First-principles data

PbC2O4 [P-1] (-0.5% biaxial strain in the (001) plane) was studied in rev-vdW-DF2, where its energy relative to the unstrained cell equals 0.196 meV/atom and its mean in-plane stress, positive in tension equals -0.268 GPa.
Be4Se3S [P-43m] (-2% biaxial strain in the (111) plane) was studied in DFT (LDA), where its energy relative to the unstrained cell equals 8.976 meV/atom and its mean in-plane stress, positive in tension equals -4.752 GPa.
Within GFN1-xTB (tight binding), InGa₅N₆ [Cm, No. 8] (biaxial ε_∥ = -0.5%, (001) plane) is found to have an energy relative to the unstrained cell of 0.343 meV/atom and a mean in-plane stress, positive in tension of -0.814 GPa.
Al2PAs [R3m] (-0.5% biaxial strain in the (0001) plane) was studied in GFN1-xTB (tight binding), where its energy relative to the unstrained cell equals 0.497 meV/atom and its mean in-plane stress, positive in tension equals -0.754 GPa.
Bi₂Te₂Se [R3̄m, No. 166] (biaxial ε_∥ = -3%, (0001) plane) was studied in DFT (LDA), where its energy relative to the unstrained cell equals 13.87 meV/atom and its mean in-plane stress, positive in tension equals -2.437 GPa.
Within DFT-PBEsol, rocksalt barium selenide (biaxial ε_∥ = +0.75%, (001) plane) is found to have an energy relative to the unstrained cell of 1.206 meV/atom and a mean in-plane stress, positive in tension of 0.732 GPa.
Ni₂PCl [P4̄m2, No. 115] (+3% equibiaxial strain in (001), other strain components zero) was studied in MACE-MPA-0 (machine-learned potential), where its energy relative to the unstrained cell equals 8.958 meV/atom and its mean in-plane stress, positive in tension equals 2.860 GPa.
Within PET-MAD-S 1.6 (machine-learned potential), ordered Si₀.₅Ge₀.₂₅Sn₀.₂₅ [P3m1, No. 156] (uniaxial strain ∥ [112̄0]: +0.8%) is found to have an energy relative to the unstrained cell of 0.375 meV/atom and a uniaxial stress, positive in tension of 0.698 GPa.
Within EAM (force field), ZrTaCu₂ [P4mm, No. 99] (biaxial ε_∥ = +3%, (001) plane) is found to have an energy relative to the unstrained cell of 9.682 meV/atom and a mean in-plane stress, positive in tension of 3.638 GPa.
FeCoNi₂ [Pmm2, No. 25] (-3% equibiaxial strain in (001), other strain components zero) was studied in MEAM (force field), where its energy relative to the unstrained cell equals 30.67 meV/atom and its mean in-plane stress, positive in tension equals -15.71 GPa.
Within PBE+D3(BJ), ScNbSe4 [P-6m2] (+2.4% biaxial strain in the (0001) plane) (remark: doubtful) is found to have an energy relative to the unstrained cell of 9.612 meV/atom.
Within PET-OMat-S (machine-learned potential), Mo6CoIr [Pm-3] (+1.5% biaxial strain in the (111) plane, other dimensions held) is found to have an energy relative to the unstrained cell of 11.32 meV/atom and a mean in-plane stress, positive in tension of 7.813 GPa.
TaCr₂ [P6₃/mmc, No. 194] (biaxial ε_∥ = +2.4%, (112̄0) plane) was studied in PET-OMAD-S (machine-learned potential), where its energy relative to the unstrained cell equals 9.047 meV/atom and its mean in-plane stress, positive in tension equals 4.917 GPa.
Within PET-OMat-S (machine-learned potential), IrCoNi₂Si₄ [Pm, No. 6] (biaxial ε_∥ = +2.4%, (001) plane) is found to have an energy relative to the unstrained cell of 12.39 meV/atom and a mean in-plane stress, positive in tension of 6.290 GPa.
Within MACE-MPA-0 (machine-learned potential), Ti₃MoRuCo [P4mm, No. 99] (+1% equibiaxial strain in (001), other strain components zero) is found to have an energy relative to the unstrained cell of 3.769 meV/atom and a mean in-plane stress, positive in tension of 4.052 GPa.
Ga₂CO [P3m1, No. 156] (ε = -1.5% along [112̄0], all other strain components zero) was studied in PET-OMat-S (machine-learned potential), where its energy relative to the unstrained cell equals 2.267 meV/atom and its uniaxial stress, positive in tension equals -3.919 GPa.
ScGaAl₂N₄ [P4̄2m, No. 111] (applied [001]–[100] shear of +2.25%) was studied in DFT (LDA), where its energy relative to the unstrained cell equals 2.006 meV/atom and its shear stress equals 2.523 GPa.
ordered Ge₀.₇₅Si₀.₂₅O₂ [P2, No. 3] (+1% equibiaxial strain in (001), other strain components zero) was studied in PET-OMat-S (machine-learned potential), where its energy relative to the unstrained cell equals 2.899 meV/atom and its mean in-plane stress, positive in tension equals 4.954 GPa.
rhombohedral Al4C3 [R-3m] (-0.8% biaxial strain in the (0001) plane) was studied in PET-OMat-S (machine-learned potential), where its energy relative to the unstrained cell equals 2.056 meV/atom and its mean in-plane stress, positive in tension equals -3.549 GPa.
macedonite (lead titanate) (+2.4% equibiaxial strain in (001), other strain components zero) was studied in DFT (LDA), where its energy relative to the unstrained cell equals 17.17 meV/atom and its mean in-plane stress, positive in tension equals 8.872 GPa.
Within DFT-PBEsol, TiRuIrAl [P4mm, No. 99] (uniaxial strain ∥ [001]: +1.5%) is found to have an energy relative to the unstrained cell of 3.164 meV/atom and a uniaxial stress, positive in tension of 5.284 GPa.
Within MACE-MPA-0 (machine-learned potential), Sr₂TiMoO₆ [I4/m, No. 87] (biaxial ε_∥ = -1%, (110) plane) is found to have an energy relative to the unstrained cell of 1.746 meV/atom and a mean in-plane stress, positive in tension of -2.370 GPa.
Within PBE+D3(BJ), bismuth telluride [R3̄m, No. 166] (biaxial ε_∥ = +1%, (0001) plane) is found to have an energy relative to the unstrained cell of 1.163 meV/atom and a mean in-plane stress, positive in tension of 0.615 GPa.
Within LAK, cubic lanthanum aluminate [Pm3̄m, No. 221] (biaxial ε_∥ = +0.5%, (001) plane) is found to have an energy relative to the unstrained cell of 0.436 meV/atom and a mean in-plane stress, positive in tension of 1.875 GPa.